formula; symmetry; theory; computed minimum vertical band gap [eV]
CdHgS2; R3m, No. 160; r2SCAN+SOC; 0.407